Simulation summary

compound	symmetry	system	functional	remark	result	measured
spinel nickel germanate	-	+3% [110] uniaxial strain, lateral dimensions fixed	PBEsol	-	maximum site-projected spin moment 1.547 μB; energy relative to the unstrained structure 7.882 meV atom⁻¹; uniaxial normal stress (compression negative) 8.658 GPa	unstrained Ni2GeO4 (cubic, Fd-3m): ordered moment 2.2 μB (for Ni, 4.2 K)
ZnCoAl4O8	#216	-	PBEsol	-	maximum site-projected spin moment 2.417 μB; ν_VRH 0.292; speed of sound (longitudinal, polycrystalline) 8.607 km s⁻¹; transverse sound velocity v_t of the polycrystalline aggregate 4.666 km s⁻¹; elastic Debye temperature θ_D 733.1 K	-
CoB2SnO6	#148	-	HLE16	-	maximum site-projected spin moment 2.655 μB	-
TiCoNiAl	#216	-	PBEsol+SOC	doubtful	maximum site-projected spin moment 0.467 μB	-